Computed values

r²SCAN with semicore states predicts that a Zn atom (bonded to 4 O at 1.91 to 2.08 Å) in underdense amorphous InGaZnO4 of density 4.75 g/cm³ (undefected host, quenched structure no. 6) (remark: such values missed their lab check; a learned potential made the glass) has a quadrupole coupling C_Q of ⁶⁷Zn of -19.8 MHz.
HSE06 on r²SCAN geometries predicts that a Zn atom (neighbours O at 2.01, 2.02, 2.06 and 2.23 Å; H at 1.78 Å; nearest metal In at 2.97 Å; 1.78 Å from the defect) at interstitial H (charge -1; as H on metal; nearest metals Zn at 1.8 Å, In at 1.9 Å, Ga at 2.7 Å, In at 3.2 Å and Ga at 3.2 Å) in In-Ga-Zn oxide (amorphous, 1:3:2 metal atomic ratio) (remark: such values missed their lab check; a learned potential made the glass; usually not the lowest form at this charge) has a quadrupole coupling C_Q of ⁶⁷Zn of 19.8 MHz and a field-gradient asymmetry η of 0.51.
r²SCAN with semicore states predicts that a Zn atom (bonded to 4 O at 1.94 to 2.03 Å) in amorphous In-Zn oxide (In:Zn = 1:3) (defect-free, quenched sample 3) (remark: such values missed their lab check; a learned potential made the glass) has a quadrupole coupling C_Q of ⁶⁷Zn of 35.9 MHz.
r²SCAN with semicore states gives a Zn atom (bonded to 4 O at 1.91 to 1.99 Å) in In-Ga-Zn oxide (amorphous, 2:1:2 metal atomic ratio) (undefected host, quenched structure no. 1) (remark: such values missed their lab check; a learned potential made the glass) a quadrupole coupling C_Q of ⁶⁷Zn of -10.3 MHz.
HSE06 on r²SCAN geometries gives a Zn atom (neighbours O at 1.91, 1.93, 1.97 and 2.33 Å; nearest metal Zn at 2.84 Å; 2.9 Å from the defect) at interstitial H (charge +1; as a hydroxyl; nearest metals Zn at 2.6 Å, In at 2.7 Å, In at 2.7 Å, In at 2.9 Å and Zn at 2.9 Å) in amorphous In-Ga-Zn oxide (In:Ga:Zn = 5:1:6) (remark: such values missed their lab check; a learned potential made the glass) a quadrupole coupling C_Q of ⁶⁷Zn of 31.7 MHz and a field-gradient asymmetry η of 0.77.
r2SCAN gives a Zn atom (bonded to 4 O; 2.59 Å from the defect) at interstitial H (charge +1; as a hydroxyl; nearest metals Ga at 2.5 Å, Zn at 2.6 Å, Zn at 2.6 Å, Ga at 2.7 Å and In at 2.7 Å) in In-Ga-Zn oxide (amorphous, 1:1:2 metal atomic ratio) (remark: such values missed their lab check; a learned potential made the glass; the sign means little, as η is near 1) a quadrupole coupling C_Q of ⁶⁷Zn of -15.0 MHz and a field-gradient asymmetry η of 0.92.
LAK on r²SCAN geometries predicts that a Zn atom (bonded to 4 O; 3.22 Å from the defect) at interstitial H (charge -1; as H on metal; nearest metals Zn at 1.7 Å, In at 1.9 Å, Zn at 2.5 Å, Zn at 3.2 Å and In at 3.3 Å) in amorphous indium zinc oxide with an atomic In:Zn ratio of 1:1 (remark: such values missed their lab check; a learned potential made the glass; usually not the lowest form at this charge) has a quadrupole coupling C_Q of ⁶⁷Zn of 32.2 MHz.
r²SCAN with semicore states predicts that a Zn atom (bonded to 4 O at 1.92 to 2.03 Å) in In-Ga-Zn oxide (amorphous, 1:1:4 metal atomic ratio) (undefected host, quenched structure no. 2) (remark: such values missed their lab check; a learned potential made the glass) has a quadrupole coupling C_Q of ⁶⁷Zn of -21.3 MHz.
r²SCAN with semicore states predicts that a Zn atom (bonded to 4 O at 1.92 to 2.01 Å) in amorphous indium zinc oxide with an atomic In:Zn ratio of 1:5 (undefected host, quenched structure no. 1) (remark: such values missed their lab check; a learned potential made the glass) has a quadrupole coupling C_Q of ⁶⁷Zn of 32.4 MHz.